DFT results

We ran PBEsol on HSE06 geometries on the Zr$_{\mathrm{Al}}$–Cl$_{\mathrm{O}}$ complex in α-alumina (charge +1, spin 1/2, about C1 symmetry, nucleus: Al with 5 O at 1.77 to 2.03 Å and 1 Cl at 2.13 Å, 4.09 Å from the atom with the most spin) (remark: the sign means little, as η is near 1) and found that its ²⁷Al quadrupolar coupling constant is -5.77 MHz.
When the Ir$_{\mathrm{Al}}$ defect in wurtzite aluminum nitride (space group #186) (charge +1, spin 1/2, about C1 symmetry, nucleus: Al with 4 N at 1.87 to 1.88 Å, 3.25 Å from the atom with the most spin) is calculated with PBEsol on HSE06 geometries (remark: the sign means little, as η is near 1), the ²⁷Al quadrupolar coupling constant is 2.26 MHz.